Computed values

compound  space group  functional  result
cubic ScHfCo₂  Fm3̄m  DFT-r2SCAN  shear modulus 80.5 GPa; Young's modulus 201 GPa; Poisson ratio 0.25; density 9.08 g/cm³; hydrostatic bulk modulus 132 GPa; universal anisotropy index 0.02
rhombohedral Y₆NpO₁₂  R3̄  DFT-HSE06  calculated least direct gap 3.92 eV